At the HSE06 ΔSCF on r2SCAN+rVV10 geometries level, a surface Hf atom (bonded to 6 O; 0.8 Å below the adsorbate-free surface's top heavy atom) beside intact adsorbed AlMe2Cl on bare monoclinic HfO2(001) (coverage 0.95 per nm²) (remark: its lab check passed, but had no case like this; the surface is metastable, as it has a lower form; its calibration, in a metal, may not carry over; a bond of the surface opens; less sure for a transition metal in a compound) shows a Hf 4f7/2 binding energy (referenced to the vacuum level of the adsorbate-free surface, calibrated to one measured line) of 22.11 eV.